First-principles data

1. Si3N4, recoiling N atom, β-Si3N4 structure, on a threefold axis, bonded to 3 Si, 182-atom cell at 0 K, kicked along [-0.73 0.22 0.51 1], 40° from pointing at a bonded neighbour, on a line that passes 0.4 Å from the Si atom 4.3 Å ahead, one trajectory after a recoil of 15.7 eV: DFT (r2SCAN) (remark: not checked against measurements) total formation energy of the relaxed residual defects 6.24 eV
2. Pd-In compound Pd2In3 [P-3m1, #164], cell and coordinates from the r²SCAN meta-GGA: r²SCAN with spin–orbit coupling ballistic-limit conductance per cross-sectional area, current crossing the (0001) plane 0.416 ×10¹⁵ S/m², ballistic-limit conductance per cross-sectional area, current crossing the (10-10) plane 0.536 ×10¹⁵ S/m², ballistic-limit conductance per cross-sectional area, current crossing the (11-20) plane 0.522 ×10¹⁵ S/m², ballistic-limit conductance per cross-sectional area, current crossing the (10-11) plane 0.513 ×10¹⁵ S/m²